DFT results

Na₂AcBiSe₄ [P2/m, No. 10], neutral V_Na defect (site 2 of 2), 32 atoms per supercell, pure elements as reference
functional: r2SCAN+SOC
remark: doubtful: it includes the strain energy of another functional's geometry
ΔEf: 3.0 eV

Ga5As3Sb2 [I-4m2], (100) surface, 8.3 Å film
functional: MS-PBEl
computed Eg^dir: 0.664 eV
lab value: GaAs0.6Sb0.4 (alloy, F-43m): band gap 0.95 eV (298 K, E0 transition; flash-evaporated films and bulk samples, optical measurement)

Sr₃MgIn [Cmcm, No. 63], (001) surface plane, thickness t = 11.5 Å
functional: DFT-PBEsol
work function φ: 2.9 eV

Au₃Ag₂Bi₃ [P6₃/mcm, No. 193], In_Ag defect, 1 out of 8
functional: r2SCAN+SOC
remark: doubtful: it includes the strain energy of another functional's geometry
ΔE_sub: -0.2 eV

V₃CrSe₈ [R3̄m, No. 166], sheet, 1-layer slab
functional: r2SCAN+rVV10
density of states N(E) averaged over approximately EF ± 0.2 eV: 0.508 states/eV per atom
DOS spin polarization near EF: 81.54 %
max. atomic spin moment ms: 2.791 Bohr magnetons

LiFeSi₂O₆ pyroxene [C2/c, No. 15], (110) surface plane, thickness t = 12.6 Å
functional: r2SCAN+rVV10
remark: not the ground state
max. atomic spin moment ms: 4.019 Bohr magnetons

Zr₂Ru₃In [P4/mmm, No. 123], neutral In_Ru defect (next to 4 In, 6 Ru and 4 Zr), 24 atoms per supercell, pure elements as reference
functional: optB88-vdW
remark: doubtful: it includes the strain energy of another functional's geometry
ΔEf: 1.9 eV

monoclinic Sr₂SiO₄, Ba_Sr defect (8-fold site), 1 out of 8
functional: DFT-PBEsol
computed largest gap near EF: 4.528 eV
computed highest occupied to lowest unoccupied eigenvalue gap: 4.528 eV

ScGa₃Al₂N₆ [P4̄m2, No. 115], neutral Ga_Al defect, 48-atom simulation cell
functional: GW (G₀W₀@r2SCAN)
computed largest gap near EF: 3.732 eV
computed highest occupied to lowest unoccupied eigenvalue gap: 3.732 eV

NbVB [I4/mmm, No. 139], neutral Nᵢ defect, 30 atoms per supercell, pure elements as reference
functional: vdW-DF3-opt1
remark: doubtful: it includes the strain energy of another functional's geometry
ΔEf: 0.3 eV

Mg₂YAg [Cmcm, No. 63], Ti_Y defect, 1 out of 8
functional: hybrid DFT (HSE06)
density of states N(E) averaged over approximately EF ± 0.4 eV: 0.496 states/eV per atom
DOS spin polarization near EF: -1.06 %
max. atomic spin moment ms: 1.658 Bohr magnetons

CoSi4 [I4/mmm]
functional: r2SCAN+rVV10
density of states N(E) averaged over approximately EF ± 0.4 eV: 0.242 states/eV per atom

Rb₂CuTaSe₄ [Fddd, No. 70], (010) surface plane, thickness t = 10.4 Å
functional: hybrid DFT (HSE06)
avg. NN distance rNN: 2.659 Å
film thickness (nucleus to nucleus): 9.683 Å
shortest interatomic distance: 2.389 Å

PdAu3Ag5Sn3 [P3m1]
functional: GAM
density of states N(E) averaged over approximately EF ± 0.4 eV: 0.335 states/eV per atom

PdCu₃N [Pm3̄m, No. 221], C_N defect, 1 out of 8
functional: hybrid DFT (HSE06)
density of states N(E) averaged over approximately EF ± 0.4 eV: 0.089 states/eV per atom

RbCuO2 [Cmcm], (100) surface, 4.9 Å film
functional: hybrid DFT (HSE06)
computed Eg^dir: 3.474 eV

Pt₅In [P6̄2m, No. 189], Fe_Pt defect (next to 2 In and 10 Pt), 1 out of 30
functional: DFT (r2SCAN)
lattice parameter along the a axis: 4.880 Å
lattice parameter c: 4.644 Å
avg. dopant–NN distance (12 neighbors): 2.799 Å
lattice volume change on a per-atom basis: -0.151 %

MnCoNi2 [P4/mmm]
functional: vdW-DF2
remark: doubtful: it includes the strain energy of another functional's geometry
formation energy per atom: 0.1 eV per atom

Pd5CuSn2 [Pbam], neutral Sn vacancy, 32-atom cell
functional: hybrid DFT (HSE06)
density of states N(E) averaged over approximately EF ± 0.4 eV: 0.202 states/eV per atom

Nb₃B₂ [P4/mbm, No. 127], (101) surface plane, thickness t = 7.2 Å
functional: BEEF-vdW
density of states N(E) averaged over approximately EF ± 0.2 eV: 0.581 states/eV per atom

Sr₂CuSb [I4/mmm, No. 139]
functional: DFT-PBEsol
single-crystal elastic constant C44: 20.86 GPa
ν_VRH: 0.244
polycrystalline longitudinal sound velocity: 3.668 km/s
shear sound speed (polycrystalline): 2.135 km/s
Debye characteristic temperature from elastic data: 229.8 K

V₂MoSi [P4₂/mmc, No. 131], neutral Si_V defect, 32-atom simulation cell
functional: hybrid DFT (HSE06)
remark: doubtful: the average over energy may be far from the value at the Fermi level itself, and can even change the other way
density of states N(E) averaged over approximately EF ± 0.4 eV: 0.400 states/eV per atom

O₂I [P2₁/c, No. 14], neutral V_I defect (4-fold site), 24-atom simulation cell, O-rich chemical potentials
functional: DFT (LDA)
remark: doubtful: it includes the strain energy of another functional's geometry
ΔEf: 2.5 eV

Ru₄IrNiAl₄ [P4mm, No. 99], (110) surface plane, thickness t = 6.2 Å
functional: hybrid DFT (HSE06)
work function φ: 5.0 eV

NbNi3 [P63/mmc], (0001) surface, 8.5 Å film
functional: DFT-PBEsol
density of states N(E) averaged over approximately EF ± 0.2 eV: 0.695 states/eV per atom

Mg₂HfO₄ [C2/m, No. 12], (100) surface plane, thickness t = 21.1 Å
functional: HISS+SOC
CBM depth below vacuum: 1.6 eV

CuSnBi [F4̄3m, No. 216], In_Sn defect, 1 out of 8
functional: DFT (r2SCAN)
remark: doubtful
ΔE_sub: -0.5 eV

Ti₄AuIn₃ [P4/mmm, No. 123], (110) surface plane, thickness t = 10.4 Å
functional: hybrid DFT (HSE06)
remark: doubtful: it includes the strain energy of another functional's geometry
specific surface energy: 1.4 J/m^2

Pd₃In [P6₃/mmc, No. 194]
functional: rVV10
density of states N(E) averaged over approximately EF ± 0.2 eV: 0.810 states/eV per atom

Sn5Ge8Si [Cm]
functional: DFT (r2SCAN)
lattice parameter along the a axis: 7.335 Å
cell length b: 4.235 Å
lattice parameter c: 24.37 Å

ZrTi3Se8, sheet
functional: HISS
ionisation energy: 5.9 eV

ordered Zr₀.₆₂₅Ti₀.₃₇₅N [P2/m, No. 10], neutral V_Ti defect (site 1 of 3), 32 atoms per supercell, pure elements as reference
functional: MACE-MPA-0 (machine-learned potential)
ΔEf: 3.2 eV